Li2Ga2S2TeSe (C2); HSE06; calculated electronic band gap 3.37 eV
gamma titanium monoaluminide, +2.4% [001]/[110] shear strain; r2SCAN; calculated electronic band gap 0.00 eV [expt.: unstrained TiAl (phase not stated): band gap 0 eV (metallic, no gap)]
Sr2MgZn (P4mm); HSE06; calculated electronic band gap 0.00 eV
L12 TaCo3 (Pm-3m); HSE06; calculated electronic band gap 0.00 eV
BiSbSTe2 (Cm); LDA; calculated electronic band gap 0.40 eV
LiMgSeCl (R3m); HSE06; calculated electronic band gap 4.14 eV
Sn5MgS4Te2 (P3m1), cell parameters taken from Cd5MgS4Te2; LDA; calculated electronic band gap 0.00 eV
Ba4SbAs3O14 (C2/m); HSE06; calculated electronic band gap 2.07 eV
CsSr2F5 (cesium strontium fluoride) (I4/mmm); HISS; calculated electronic band gap 8.89 eV
Ti-Al compound Ti2Al (Immm); PBEsol+DMFT; calculated electronic band gap 0.00 eV
Zn5S2SeTe2 (Cm), (001) in-plane biaxial strain of +1%; GW (G0W0@r²SCAN); calculated electronic band gap 2.26 eV
Ca3PCl3 (Pm), on the lattice of Cd3PCl3; r²SCAN+SOC; calculated electronic band gap 2.32 eV
Ti6Ga2C (P-62m); LDA; calculated electronic band gap 0.00 eV
rock-salt BaO (Fm-3m); GW (G0W0@LDA); calculated electronic band gap 3.38 eV [expt.: band gap 3.8 eV (cubic, 300 K)]
Mg4ZnCdS6 (magnesium zinc cadmium sulfide) (C2/m), under 20 GPa; r2SCAN; calculated electronic band gap 2.37 eV
Ti2Sn3S7Se3 (P3m1); HSE06+D3(BJ); calculated electronic band gap 0.70 eV
Na2Ag3Br5 (C2/m); HSE12s; calculated electronic band gap 3.05 eV
ordered ZnS0.5Se0.5 (P3m1), under 1 GPa; DD-r²SCANH; calculated electronic band gap 3.11 eV
Li3TaSe4 (P-43m), on the lattice of Li3VSe4; HSE06; calculated electronic band gap 3.53 eV
InGaSSe (P63mc); HSE06+D3(BJ); calculated electronic band gap 1.49 eV
ordered HgBr0.5I0.5 (P42cm); HSE06+D3(BJ); calculated electronic band gap 0.00 eV
ThTeF2 (Pmmn), ε_[001] = -1.6%, uniaxial; Hartree-Fock; calculated electronic band gap 7.66 eV
SrAg2GaGe (Imm2); optB88-vdW; calculated electronic band gap 0.00 eV
Mg3BeAs2O (P4/mmm); HSE06; calculated electronic band gap 0.33 eV
InNiSb (F-43m); LAK; calculated electronic band gap 0.00 eV
Ru-Ir-Ga compound RuIrGa2 (Fm-3m); TM; calculated electronic band gap 0.00 eV
Ga4Ge4TeS3 (Pm); HSE06; calculated electronic band gap 0.73 eV
Pd-Cu-Sc compound PdCuSc2 (Fm-3m), cell parameters taken from PdCuAl2; r2SCAN; calculated electronic band gap 0.00 eV
rock-salt tantalum(IV) carbide (Fm-3m), +1.5% [001]/[110] shear strain; LDA (VWN); calculated electronic band gap 0.00 eV
Hf2ZrSe4S2 (Cm); evGW0@PBEsol; calculated electronic band gap 1.46 eV
lithium tetraselenophosphate (Pmn21), under 3 GPa; PBEsol; calculated electronic band gap 1.84 eV
ZnPSe (Pmn21), on the lattice of CoPSe; vdW-DF2; calculated electronic band gap 0.00 eV